Calculated properties

Task: estimate the r2SCAN result for orthorhombic Al7Cu5Hf (space group Imm2).
Answer: G 82 GPa and Young's modulus (Y) 204 GPa